Computed values

Formula  Case  Functional  Remark  Ga 1s binding energy shift without final-state effects, relative to the Ga average in the defect-free film [eV]  Ga 1s binding energy shift in the initial-state approximation, relative to the same atom without the defect [eV]
glassy Ga2O3  Ga atom (neighbours O at 1.87, 1.91, 1.91 and 2.01 Å; H at 1.72 Å; nearest metal Ga at 2.86 Å; 1.72 Å from the defect) at an O vacancy holding one H (charge -1; as H on metal; the missing O was bonded to 3 Ga; nearest metals Ga at 1.8 Å, Ga at 1.9 Å, Ga at 2.4 Å, Ga at 3.3 Å and Ga at 3.6 Å)  r2SCAN  not checked against measurements; a learned potential made the glass; metals trap two of the electrons, and in HSE06 such forms are almost never as stable as charge +1; without the cell's charged background, about 0.2 eV higher per unit of positive charge; with the core hole its sign may differ  0.60  0.74
a-InGaZnO4 cooled at a rate of 270 × 10¹² K/s  Ga atom (bonded to 4 O; 3.91 Å from the defect) at an O vacancy (charge 0; the missing O was bonded to 2 In and 1 Ga; nearest metals In at 1.0 Å, In at 2.2 Å, Ga at 2.9 Å, Ga at 3.4 Å and Zn at 3.7 Å)  r2SCAN  not checked against measurements; a learned potential made the glass; the structure isn't a minimum in HSE06; with the core hole its sign may differ  0.35  0.10
a-In–Ga–Zn–O with cation ratio In:Ga:Zn = 1:3:2  Ga atom (bonded to 4 O; 3.04 Å from the defect) at an O vacancy (charge +2; the missing O was bonded to 1 In and 3 Ga; nearest metals Ga at 2.2 Å, In at 2.3 Å, Ga at 2.5 Å, Ga at 2.6 Å and Ga at 3.0 Å)  r2SCAN  not checked against measurements; a learned potential made the glass; without the cell's charged background, about 0.2 eV higher per unit of positive charge; with the core hole its sign may differ  0.36  0.04
a-In–Ga–Zn–O with cation ratio In:Ga:Zn = 1:2:1  Ga atom (bonded to 4 O; 3.29 Å from the defect) at an O vacancy holding two H (charge 0; as two H on metals; the missing O was bonded to 1 In, 2 Ga and 1 Zn; nearest metals Ga at 1.8 Å, Ga at 2.1 Å, In at 2.1 Å, Zn at 2.6 Å and Zn at 3.6 Å)  r2SCAN  not checked against measurements; a learned potential made the glass; with the core hole its sign may differ  -0.45  -0.14
a-In–Ga–Zn–O with cation ratio In:Ga:Zn = 2:2:1  Ga atom (bonded to 6 O; to 5 O without the defect; 3.65 Å from the defect) at interstitial H (charge -1; as H on metal; nearest metals Ga at 1.8 Å, In at 2.0 Å, In at 2.7 Å, In at 3.0 Å and Ga at 3.0 Å)  r2SCAN  not checked against measurements; a learned potential made the glass; usually not the lowest form at this charge; without the cell's charged background, about 0.2 eV higher per unit of positive charge; with the core hole its sign may differ  -0.32  -0.34
amorphous oxide of Ga and Zn in the atomic ratio 1:1  Ga atom (bonded to 4 O; 3.79 Å from the defect) at an O vacancy (charge 0; the missing O was bonded to 2 Ga and 1 Zn; nearest metals Zn at 1.6 Å, Ga at 1.6 Å, Ga at 2.7 Å, Zn at 3.7 Å and Ga at 3.7 Å)  r2SCAN  not checked against measurements; a learned potential made the glass; with the core hole its sign may differ  0.48  0.10
a-In–Ga–Zn–O with cation ratio In:Ga:Zn = 1:3:6  Ga atom (bonded to 4 O; 3.27 Å from the defect) at an O vacancy (charge +2; the missing O was bonded to 1 Ga and 3 Zn; nearest metals Zn at 2.1 Å, Zn at 2.4 Å, Ga at 2.5 Å, Ga at 2.9 Å and Zn at 3.2 Å)  r2SCAN  not checked against measurements; a learned potential made the glass; the structure isn't a minimum in HSE06; includes a lasting rearrangement of the glass; without the cell's charged background, about 0.2 eV higher per unit of positive charge; with the core hole its sign may differ  0.30  -0.07
a-In–Ga–Zn–O with cation ratio In:Ga:Zn = 2:1:1  Ga atom (bonded to 4 O; 2.53 Å from the defect) at interstitial H (charge -1; as a hydroxyl; nearest metals Ga at 2.5 Å, Ga at 2.6 Å, In at 2.8 Å, Ga at 3.1 Å and Ga at 3.1 Å)  r2SCAN  not checked against measurements; a learned potential made the glass; it may ionize in a larger cell; metals trap two of the electrons, and in HSE06 such forms are almost never as stable as charge +1; includes a lasting rearrangement of the glass; without the cell's charged background, about 0.2 eV higher per unit of positive charge; with the core hole its sign may differ  0.12  0.07